Calculated properties

At the PBEsol on r2SCAN geometries level, N on O's site (1.7 Å into the monoclinic HfO2(010) from the electrode's outer plane; nearest its centre are N at 0.0 Å, Mo at 1.9 Å and Hf at 2.1 Å) in a stack of Mo(110)/m-HfO2(010)/Mo(110) (+5.6 O/nm²) (remark: atoms' shifts narrowly missed their lab check; one small model of the interface) shows an initial-state shift in the 1s binding energy of one oxygen atom caused by the defect centered 3.6 Å away of -0.01 eV and an initial-state shift in the 1s binding energy of one oxygen atom caused by the defect centered 3.8 Å away of -0.04 eV.

At the PBEsol on HSE06 geometries level, an O vacancy (charge 0; 0.6 Å into the amorphous SiO2 from the interface; nearest its centre are Si at 1.2 Å, Si at 1.3 Å and O at 2.3 Å) in a stack of Si0.75Ge0.25(110)/SiO2 heterostructure with the Si0.75Ge0.25 epitaxially strained to Si (remark: atoms' shifts narrowly missed their lab check; one small model of the interface) shows an initial-state shift in the 1s binding energy of one oxygen atom caused by the defect centered 3.6 Å away of -0.05 eV, an initial-state contribution to the defect-induced O 1s binding-energy shift ΔEB, averaged over 2 atoms at a distance of 3.7 Å from the defect center of 0.01 eV, an initial-state shift in the 1s binding energy of one oxygen atom caused by the defect centered 3.9 Å away of 0.00 eV and an initial-state shift in the 2p binding energy of one silicon atom caused by the defect centered 4.0 Å away of 0.02 eV.